First-principles data

Crystal	Case	Method	Remark	Result
a-InGaZnO (In:Ga:Zn = 1:1:4)	Zn atom (with a share of the trapped electrons; neighbours O at 1.98, 2.01 and 2.09 Å; nearest metal Zn at 2.57 Å; 4.43 Å from the defect) at interstitial H (charge -1; as a hydroxyl; nearest metals Zn at 2.5 Å, Zn at 2.5 Å, Zn at 2.5 Å, Zn at 2.6 Å and Zn at 3.1 Å)	r2SCAN	not checked against measurements; a learned potential made the glass; metals trap two of the electrons, and in HSE06 such forms are almost never as stable as charge +1; without the cell's charged background, about 0.2 eV higher per unit of positive charge; with the core hole its sign may differ	ΔE_B(Zn 1s, initial state) with respect to the pristine-film Zn average 0.72 eV; initial-state ΔBE(Zn 1s) vs. the same atom without the defect 0.52 eV
SiF2CH3(ads) → CH3(ads) + SiF2(ads) on PtSi(011) with Si termination, axes b < a < c	-	optB88-vdW//rev-vdW-DF2	the same calculation in rev-vdW-DF2 missed its lab check	E_TS − E_IS, with the adsorbed reactant as initial state 1.36 eV